According to r2SCAN, the (10-2) Nb₃CuO₈ surface (space group P2₁/c) (top layer O, then CuO) has a change in distance of the outermost O atoms from the slab midplane on relaxation of 0.40 Å.